DFT results

Q: What does r2SCAN ΔSCF on r2SCAN+rVV10 geometries give for a C atom (in C7H6O; bonded to H and 2 C; one of 5 alike) of reacted benzaldehyde (inserted into a surface Si-O bond) on dried amorphous SiO2, with strained, exposed Si and 1.4 free OH per nm² (coverage 0.69 per nm²) (remark: not checked against measurements; one small patch, and a learned potential made the glass; the surface is metastable, as it has a lower form; other products may be lower)?
A: The core-level C 1s binding-energy shift (relative to C bonded to H and 2 C in gaseous benzaldehyde, 1.39 and 1.39 Å from its heavy neighbours) is -1.00 eV, the initial-state part of the C 1s shift (relative to C bonded to H and 2 C in gaseous benzaldehyde, 1.39 and 1.39 Å from its heavy neighbours) is -0.46 eV and the final-state (screening) part of the C 1s shift (relative to C bonded to H and 2 C in gaseous benzaldehyde, 1.39 and 1.39 Å from its heavy neighbours) is -0.54 eV.

Task: estimate the r2SCAN ΔSCF on r2SCAN+rVV10 geometries result for a C atom (bonded to 3 H and N; C-N 1.44 Å; one of 7 alike) of intact adsorbed Sn(NMe2)4 on bare a-InGaZnO₄ (θ = 0.86 nm⁻²) (remark: not checked against measurements; one small patch, and a learned potential made the glass).
Answer: C 1s BE shift vs. C bonded to 3 H and N in Sn(NMe2)4(g) 0.52 eV, C 1s core-level shift in the initial-state approximation, referenced to C bonded to 3 H and N in gaseous tetrakis(dimethylamino)tin 1.42 eV and final-state (screening) part of the C 1s shift (relative to C bonded to 3 H and N in gaseous Sn(NMe2)4) -0.90 eV